- rhombohedral Hf$_{2}$V$_{3}$Rh [R$\bar{3}$m, rhombohedral]: r2SCAN theoretical E$_{g}$ (with SOC) 0.00 eV
- tetragonal Li$_{4}$Tl$_{3}$Sn [I4/mmm, tetragonal]: r2SCAN theoretical E$_{g}$ (with SOC) 0.00 eV
- orthorhombic Cu$_{2}$PtSe$_{4}$ [Imma, orthorhombic]: r2SCAN theoretical E$_{g}$ (with SOC) 0.00 eV
- hexagonal LaPd$_{3}$PtB [P6/mmm, hexagonal]: r2SCAN theoretical E$_{g}$ (with SOC) 0.00 eV